PW91 predicts that Mn3Co3AsP2 in P-62m has a net magnetic moment μ of 1.01 Bohr magnetons per atom.
AM05 predicts that Sr2TiFeO6 in Fm-3m (remark: doubtful) has a net magnetic moment μ of 0.20 Bohr magnetons per atom.
PBE+D3(BJ) predicts that VPtTe4 in P2/m (-0.75% uniaxial strain along [001]) has a net magnetic moment μ of 0.27 Bohr magnetons per atom.
PW91 predicts that Fe2RhCo in Cmmm (+1.5% biaxial strain in the (100) plane, other dimensions held) has a net magnetic moment μ of 2.12 Bohr magnetons per atom.
rev-vdW-DF2 gives ReTe2 in P-3m1 a net magnetic moment μ of 0.34 Bohr magnetons per atom.
r²SCAN predicts that Y2Ag2Mn3O10 in I4/mmm has a net magnetic moment μ of 0.53 Bohr magnetons per atom.
GGA-PBE gives BiRuAl2O6 in R3 (on the lattice of BiRuFe2O6) a net magnetic moment μ of 0.10 Bohr magnetons per atom.
GGA-PBE gives Mn2PdCo in Pmmm (remark: not the ground state) a net magnetic moment μ of 1.54 Bohr magnetons per atom.
GGA-PBEsol predicts that LuNi5 in P6/mmm (+2.4% biaxial strain in the (11-20) plane, other dimensions held) has a net magnetic moment μ of 0.24 Bohr magnetons per atom.
GGA-PBEsol gives SrFeCO2 in P4/mmm a net magnetic moment μ of 0.35 Bohr magnetons per atom.
GGA-PBEsol predicts that La2MoN2O2 in P-6m2 (at 5 GPa) (remark: doubtful) has a net magnetic moment μ of 0.16 Bohr magnetons per atom.
LAK gives ilmenite-type MnGeO3 in R-3 (at 5 GPa) a net magnetic moment μ of 0.00 Bohr magnetons per atom.
GGA-PBEsol predicts that LaMn4Zn8 in I4/mmm has a net magnetic moment μ of 0.77 Bohr magnetons per atom.
r²SCAN predicts that SbCrF7 in P2_1/m has a net magnetic moment μ of 0.00 Bohr magnetons per atom.
In experiments on Ni (fcc, Fm-3m), the saturation moment per atom is 0.61 μB (0 K). GGA-PBE gives hcp Ni in P6_3/mmc a net magnetic moment μ of 0.64 Bohr magnetons per atom.
r²SCAN gives TiReS4 in P-6m2 (on the lattice of WReS4) a net magnetic moment μ of 0.15 Bohr magnetons per atom.